Simulation summary

[LDA] cubic Be3HgTe4 [#215], under biaxial strain of +3% in the (110) plane, other dimensions fixed (remark: doubtful): mean electronic dielectric constant ε_∞ = 9.205, n_avg (long-wavelength limit, mean over directions) = 3.034